{"compound": "Cs2Te3", "space_group": "Cmc21", "method": "r²SCAN+rVV10", "volume [Å³/atom]": 44.6}
{"compound": "NaPtGe", "space_group": "Pnma", "method": "r²SCAN", "volume [Å³/atom]": 18.2}
{"compound": "LiMg4Sn2B6", "space_group": "P-3m1", "method": "r²SCAN+rVV10", "volume [Å³/atom]": 13.0}
{"compound": "MgCoH3", "space_group": "Pm-3m", "method": "r²SCAN", "volume [Å³/atom]": 7.2}